DFT results

* rock-salt scandium monoselenide in Fm-3m, no. 225, (0 0 1)-oriented surface, 10.8 Å film: PET-OMat-S (machine-learned potential) γ_surf 0.25 J/m²
* diamond-cubic germanium in Fd-3m, no. 227, (1 1 1)-oriented surface, 16.6 Å film, hydrogen-capped: DFT (PBE) IP 4.39 eV
* GeSi7 in R3, no. 146: DFT (PBE) lattice constant a 9.499 Å, cell length c 5.801 Å
* ScIn2AlO6 in Cm, neutral In interstitial, 30-atom cell, from the pure elements: DFT (PBE) E_form 3.34 eV
* Si3C in R3m, no. 160, (11-20)-oriented surface, 9.9 Å film: DFT (PBE) (remark: doubtful) D(E) averaged from about 0.2 eV below to about 0.2 eV above EF 0.311 states/eV per atom
* TaW2Mo2 in C2/m, no. 12: PET-OMat-S (machine-learned potential) bulk modulus B0 257 GPa
* Fe2CoPd in P4/mmm, no. 123, (1 1 0)-oriented surface, 5.7 Å film: DFT-LDA D(E) averaged from about 0.2 eV below to about 0.2 eV above EF 0.762 states/eV per atom, spin polarization P close to the Fermi level -57.80 %, maximum local spin moment 2.860 μB
* costibite cobalt antimony sulfide in Pmn21, no. 31, substitutional Ga on the Co site, 1 in 8: PET-OMat-S (machine-learned potential) ΔE_sub 1.31 eV
* Co4SiGe3 in Im-3m, no. 229: PET-OMat-S (machine-learned potential) bulk modulus B0 159 GPa
* titanium orthosilicate (TiSiO4) in Pmn21, no. 31, (1 0 0)-oriented surface, 8.4 Å film: DFT (PBE) E_vac − E_CBM 4.11 eV
* wurtzite aluminum antimonide, (11-20)-oriented surface, 6.6 Å film: DFT (PBE) E_vac − E_CBM 4.46 eV [observed: AlSb (zincblende, F-43m): electron affinity 3.6 eV (300 K)]
* oP10-iron tetraboride, (0 1 0)-oriented surface, 7.9 Å film: DFT-LDA (remark: doubtful: it includes the strain energy of another functional's geometry) γ_surf 4.18 J/m²
* In2Ga8As5Sb5 in P1, Al substituting for Ga (site 1 of 8), 1 in 16: DFT (PBEsol) lattice constant a 4.225 Å, length of lattice vector b 7.343 Å, cell length c 17.40 Å, ⟨d⟩ from the doped site to its 4 NNs 2.603 Å, lattice volume change on a per-atom basis 0.116 %
* Ti2SiGe in Pmmm, no. 47, neutral Ge vacancy, 32-atom cell, from the pure elements: DFT (PBE) E_form 2.04 eV
* PdSn in Pnma, (001) surface, 9.4 Å film: DFT (PBEsol) D(E) averaged from about 0.2 eV below to about 0.2 eV above EF 0.541 states/eV per atom
* GaAlN2, (110) slab, about 10 Å thick ({100} on the underlying cubic axes): DFT (PBE) IP 4.37 eV
* NiAgIn4 in I422, no. 97, (1 0 0)-oriented surface, 10.2 Å film: DFT (PBE) γ_surf 0.47 J/m²
* MoP in P-6m2, (11-20) surface, 9.6 Å film: DFT (PBEsol) γ_surf 2.73 J/m²
* wurtzite InN in P63mc, (11-20) surface, 7.1 Å film: DFT (PBE) E_vac − E_CBM 4.84 eV [observed: InN (P63mc): electron affinity 5.8 eV]
* GaAlPAs in P3m1, no. 156, (11-20)-oriented surface, 3.9 Å film: HSE06@PBE E_vac − E_CBM 3.43 eV
* beta-magnesium chloride in P-3m1, no. 164, 2D form, 1 layer: rev-vdW-DF2 average electron effective mass 0.42 m_e
* hafnium titanate (HfTiO4) in Pmc21, no. 26: r²SCAN+rVV10 computed largest energy gap near the Fermi level 3.175 eV, computed electronic gap between occupied and empty levels 3.175 eV [observed: HfTiO4 (orthorhombic, Pbcn): optical gap 3.42 eV (film, as deposited, indirect allowed transition, XPS Hf:Ti 0.48:0.52, optical absorption)]
* SnGe3F8 in C2, no. 5: SevenNet-0 (machine-learned potential) atomic volume 17.6 Å3/atom
* NaCaHSiO4 in P21, neutral Na vacancy, 32-atom cell: DFT (PBEsol) net spin magnetisation per cell 0.999 μB, maximum local spin moment 0.146 μB